compound, symmetry, system, functional, remark, result
PtSi2Zr, Pmn2_1, -, LAK, doubtful: it includes the strain energy of another functional's geometry, E_form -0.64 eV atom⁻¹
BiNi2Sn, P-3m1, "(4,4) superlattice", optB88-vdW, -, atomic volume 18.8 A^3/atom
BaO6SrZr2, Pmma, "(2,2) superlattice", DFT (PBE), -, E_form -3.27 eV atom⁻¹
HfN3NbTi, P3m1, -, PET-OMAD-S (machine-learned potential), -, isotropic shear modulus μ (Hill approximation) 143.8 GPa; aggregate Young's modulus Y (VRH) 367.6 GPa; c11 448.5 GPa; c12 149.7 GPa; c13 222.3 GPa; c33 405.2 GPa
BiSSbTe2, -, "2D form, bilayer, 0° twist, Te atop Sb", r²SCAN+D3(BJ), -, interlayer binding energy of the bilayer 0.295 J m⁻²
Zn2PI, P3m1, -, PET-OMat-S+D3(BJ) (machine-learned potential), -, E_form -0.34 eV atom⁻¹
CdZnSeS, P-4m2, 4 + 4 superlattice, DFT (PBE), -, electron effective mass 0.10 mₑ
BrCd2ClH2O2, P3m1, "(3,3) superlattice", SevenNet-l3i5 (machine-learned potential), -, atomic volume 16.6 A^3/atom